DFT results

formula	space group	case	theory	result
Ca₂PtO₄	Cmmm	neutral oxygen vacancy (5-fold site), 28-atom cell, from the pure elements	PBEsol	formation enthalpy 3.65 eV
RuNi₄Al₅	P4/m	neutral aluminum vacancy (14-fold site), 30-atom cell	AM05	density of electronic states g(E) within roughly 0.4 eV on either side of the Fermi level 0.480 states/eV per atom
Mo3Ga4	Immm	-	r2SCAN	calculated energy band gap 0.00 eV
Pt₂Pd₂Ni₅	C2/m	(100) face, 5.2 Å film	PBEsol	⟨dNN⟩ 2.422 Å; separation of the film's two opposite outermost atomic planes 4.212 Å; smallest interatomic separation 2.310 Å
IrPt₄Ni₇	P3̄m1	palladium dopant on a nickel site (site 1 of 4), 14.3% Pd	AM05	density of electronic states g(E) within roughly 0.4 eV on either side of the Fermi level 1.468 states/eV per atom; spin polarization around the Fermi energy -39.30 %; net spin magnetic moment per cell 4.932 Bohr magnetons; max. atomic spin moment ms 0.825 Bohr magnetons
CuAl7	Fm-3m	neutral Al vacancy (next to 10 Al and 2 Cu), 64-atom cell, Al-rich	PBEsol	formation enthalpy 0.89 eV
Sc₂ZnAl₃	Pmm2	lithium dopant on a zinc site, 12.5% Li	MVS	density of electronic states g(E) within roughly 0.4 eV on either side of the Fermi level 0.435 states/eV per atom
RuIr	P-3m1	(10-10) surface, 7.0 Å film	r2SCAN	⟨dNN⟩ 2.602 Å; separation of the film's two opposite outermost atomic planes 5.249 Å; smallest interatomic separation 2.570 Å
Sr₂Fe₂OSe₂F₂	I4/mmm	(100) face, 6.0 Å film	r2SCAN	net magnetic moment μ 0.89 μB/atom
Co5NiPt2	Amm2	-	PBEsol+DMFT	maximum dynamically screened moment of a d shell in the paramagnetic state 1.183 Bohr magnetons; largest instantaneous d-shell magnetic moment 1.755 Bohr magnetons; quasiparticle mass renormalization 2.862
BaMgAgGe2	I-4m2	Zn substituting for Ge, 1 in 18	HSE06	ΔE_sub 0.60 eV
Ru₂Ni	Cmcm	(001) face, 4.2 Å film	PBEsol	density of electronic states g(E) within roughly 0.2 eV on either side of the Fermi level 1.433 states/eV per atom